Simulation summary

## triclinic C48H20I4 in P-1
OFR2 results
remark: doubtful: it includes the strain energy of another functional's geometry
formation energy: 0.04 eV per atom

## monoclinic La8Sb2Te4SeS in C2/m
HSE06 results
formation energy: -1.86 eV per atom

## ZrVS4 in P-3m1
LDA results
formation energy: -1.27 eV per atom

## tetragonal Cu2PtSc2 in I4/mmm
LDA results
remark: doubtful: it includes the strain energy of another functional's geometry
formation energy: -0.64 eV per atom

## monoclinic ordered FeI2.5Br0.5 in Cm
HSE06 results
remark: doubtful: it includes the strain energy of another functional's geometry
formation energy: -0.56 eV per atom

## hexagonal FeCo3 in P6_3/mmc
PBEsol results
formation energy: 0.05 eV per atom

## monoclinic VTi2ZrC4 in C2/m
AM05 results
remark: doubtful: it includes the strain energy of another functional's geometry
formation energy: -0.70 eV per atom

## cubic InIrNbLi in F-43m
r²SCAN results
formation energy: -0.52 eV per atom

## orthorhombic IrLaMgGe2 in F222, F222 ordering
r²SCAN results
formation energy: -0.70 eV per atom

## orthorhombic InGa3AsBi3 in Amm2
r²SCAN results
formation energy: -0.10 eV per atom

## tetragonal AuRuMn2Sb2 in P-4m2
MACE-MPA-0 (machine-learned potential) results
formation energy: -0.04 eV per atom

## Li2HgGeS3Se in P1, P1 order with 50% unlike pairs
PBEsol results
formation energy: -0.72 eV per atom

## NaAg2AlCl6 in Fm-3m
HSE06 results
formation energy: -1.06 eV per atom

## Ba3As2S8 in P-3m1
LDA results
remark: doubtful: it includes the strain energy of another functional's geometry
formation energy: -1.18 eV per atom

## hexagonal ZnLaGe in P6_3/mmc
HSE06 results
formation energy: -0.79 eV per atom

## tetragonal CuPt5Si in P4/mmm
SG4 results
formation energy: -0.33 eV per atom

## CePtIn2 in Cmcm
PBEsol results
formation energy: -0.66 eV per atom

## cubic Ba4P2S in Fd-3m
r2SCAN-L results
formation energy: -1.45 eV per atom

## orthorhombic TaGaO4 in Cmmm
MS2 results
remark: doubtful: it includes the strain energy of another functional's geometry
formation energy: -2.41 eV per atom

## MnBi2FeO6 in R-3
vdW-DF-C09 results
formation energy: -1.52 eV per atom

## cubic SnAu4La in F-43m
WC results
remark: doubtful: it includes the strain energy of another functional's geometry
formation energy: -0.49 eV per atom

## orthorhombic Ir2TiWO8 in Cmm2
WC results
remark: doubtful: it includes the strain energy of another functional's geometry
formation energy: -1.75 eV per atom

## Mo2ZnC in R-3m
r²SCAN results
formation energy: 0.02 eV per atom

## tetragonal CoNbHfSi2 in I-4m2
HSE06 results
remark: doubtful: it includes the strain energy of another functional's geometry
formation energy: -0.02 eV per atom

## IrMn in P4/mmm
LDA results
formation energy: -0.16 eV per atom

## rhombohedral Sr2NaKCl6 in R3
LDA results
remark: doubtful: it includes the strain energy of another functional's geometry
formation energy: -2.53 eV per atom

## tetragonal ordered YAs0.5P0.5 in P4/mmm
r2SCAN+rVV10 results
remark: doubtful: it includes the strain energy of another functional's geometry
formation energy: -1.87 eV per atom

## MnFeHfGe2 in I-4m2
r²SCAN results
remark: doubtful
formation energy: -0.32 eV per atom

## trigonal Al2GaSb3 in P3m1
PBEsol results
formation energy: -0.11 eV per atom

## ScZr3Co8 in R3m
LAK results
remark: doubtful: it includes the strain energy of another functional's geometry
formation energy: 0.11 eV per atom

## Ga6AlN3Sb4 in Imm2
optPBE-vdW results
remark: doubtful: it includes the strain energy of another functional's geometry
formation energy: 0.11 eV per atom

## In5As3S3 in Pmm2
LAK results
remark: doubtful: it includes the strain energy of another functional's geometry
formation energy: -0.61 eV per atom